Simulation summary

1. C8Si4TaTiW2 in #8: PET-OMAD-S (machine-learned potential) ΔEf 0.07 eV per atom
2. MgNbRuAl in F-43m: vdW-DF cell volume per atom 16.2 Å3/atom
3. AgAu8Sn2 in #12, -0.5% [100] uniaxial strain: r2SCAN density of electronic states g(E) within roughly 0.4 eV on either side of the Fermi level 0.277 states/eV per atom
4. AlSbSeZn in #160, using the CdAlSbSe cell parameters: HLE17 calculated band-gap energy 0.67 eV
5. Mo3S4Se2 in #8, P = 6 GPa: HSE06+D3 cell volume per atom 16.7 Å3/atom
6. LaOPZn in #166: PBEsol cell volume per atom 17.9 Å3/atom
7. Co2Ag3Al2 in C2/m, -0.8% biaxial strain in the (001) plane: r2SCAN first-shell Ag bond distance (max.) 3.057 Å, lattice strain Δd/d0 of the (001) planes 1.347 %
8. Mg3Pd2Y in #191: MACE-MPA-0 (machine-learned potential) elastic stiffness constant C44 38.10 GPa, Poisson's ratio (Hill) 0.292, longitudinal wave speed cL in a polycrystal 4.518 km s⁻¹, vt (polycrystal) 2.447 km s⁻¹, Debye temperature derived from elastic moduli 297.6 K
9. C14H16Cu2N8S4 in P-1, at 2 GPa: rVV10 net magnetization 0.05 Bohr magnetons per atom
10. CuNbO3 in #148: r2SCAN0 calculated band-gap energy 3.22 eV; vs measured: CuNbO3 (C2/m): band gap = 2.0 eV (approximate value)
11. C4MoNb2Ta in #1, P1 ordered phase: PET-MAD-S 1.6 (machine-learned potential) ΔEf -0.52 eV per atom
12. NbO16Ta3Y4 in #5: MACE-MPA-0 (machine-learned potential) bulk modulus B0 132 GPa